DFT results

According to DFT (PBEsol), LiNb3O8 [C2/c, monoclinic] has an electron effective mass of 1.40 m₀.
At the r2SCAN+D3(BJ)-ATM level, Ca3PF3 [P21/m, monoclinic] shows an electron effective mass of 0.62 m₀.
According to DFT-LDA, Mg3HfTi2Ir3Al3 [Imm2, orthorhombic] (remark: doubtful) has an electron effective mass of 0.83 m₀.
At the r2SCAN meta-GGA level, ordered Na0.5K0.5Se0.5S0.5 [P3m1, trigonal] shows an electron effective mass of 0.29 m₀.
According to DFT (PBEsol), Sr5Bi2O2 [P4/mmm, tetragonal] has an electron effective mass of 0.16 m₀.
At the r2SCAN meta-GGA level, ordered Hf0.5Zr0.5PtS4 [C2/m, monoclinic] (remark: doubtful) shows an electron effective mass of 0.58 m₀.
At the HSE06+D3(BJ) level, ZrHf2S2Se4 [P3m1] shows an electron effective mass of 0.54 m₀.
At the r2SCAN meta-GGA level, BeZn4SeTe4 [Imm2, orthorhombic] shows an electron effective mass of 0.15 m₀.
At the r2SCAN meta-GGA level, B4CO4 [I-4, tetragonal] shows an electron effective mass of 0.54 m₀.
According to HISS, In4Al2As3Sb3 [P3m1, trigonal] has an electron effective mass of 0.06 m₀.
At the TASK level, Ca2PbBr6 [C2/m, monoclinic] (remark: doubtful) shows an electron effective mass of 1.14 m₀.
At the DFT-LDA level, ordered Na0.5Li0.5SnCl3 [R3, rhombohedral] shows an electron effective mass of 1.17 m₀.
According to optB88-vdW, AuAlSeS [Pma2] has an electron effective mass of 0.49 m₀.
According to r2SCAN meta-GGA, Ca2TaNO3 [Cmcm, orthorhombic] has an electron effective mass of 0.31 m₀.
At the optB86b-vdW level, ordered AgMg0.5Hg0.5F3 [R-3, rhombohedral] shows an electron effective mass of 0.45 m₀.
At the rVV10 level, BiSb3S6 [Pm] shows an electron effective mass of 0.21 m₀.
At the SOGGA level, ordered Cs0.5K0.5InO [Cm, monoclinic] shows an electron effective mass of 0.46 m₀.
According to HSE06 hybrid DFT, ordered Rb0.5K0.5BrF [Cmcm, orthorhombic] has an electron effective mass of 1.12 m₀.
According to MS-PBEl, Al2C3N6 [R-3c, rhombohedral] has an electron effective mass of 0.93 m₀.
According to DFT-LDA, Ga4S4TeSe [Imm2] (remark: doubtful) has an electron effective mass of 0.43 m₀.
At the DFT (PBEsol) level, ordered SrSe0.8Te0.2 [I4/m, tetragonal] (remark: doubtful) shows an electron effective mass of 0.37 m₀.
At the DFT-LDA level, ordered WS0.5Te0.5Se [Cm, monoclinic] shows an electron effective mass of 0.56 m₀.
According to r2SCAN meta-GGA, LaZr2NbO8 [I-4, tetragonal] has an electron effective mass of 2.52 m₀.
According to GAM, YInO3 [Pnma, orthorhombic] has an electron effective mass of 0.39 m₀.
At the HISS level, MgSn4SeTe4 [I4mm] (remark: doubtful: the gap is so narrow that the bands may be inverted) shows an electron effective mass of 0.39 m₀.
At the DFT (PBEsol) level, ordered PbS0.5Se0.25Te0.25 [Cm, monoclinic] shows an electron effective mass of 0.49 m₀.
According to HISS, In2SnTe5 [P1] has an electron effective mass of 0.44 m₀.
At the DFT (PBEsol) level, Ba2SiGeO6 [P21] shows an electron effective mass of 0.43 m₀.
At the AM05 level, Al3PAsSb [P3m1] shows an electron effective mass of 0.33 m₀.
According to mBJ, Au2CdSiTe4 [I-4, tetragonal] has an electron effective mass of 0.05 m₀.
According to r2SCAN+rVV10, Mo3S5Se [R3, rhombohedral] has an electron effective mass of 0.74 m₀.
At the r2SCAN+D4 level, In2SSe2 [I41md, tetragonal] shows an electron effective mass of 0.24 m₀.